First-principles data

compound	space group	case	functional	result
ZrTiS4	P2/m	+1.5% biaxial strain in the (100) plane	HSE06+D3	longest distance from Ti to its first shell of neighbours 2.449 Å; strain normal to the (100) plane -0.479 %
cubic Ag₇Cd	Fm3̄m	on the lattice of Ag7In	N12-SX	computed band gap 0.0 eV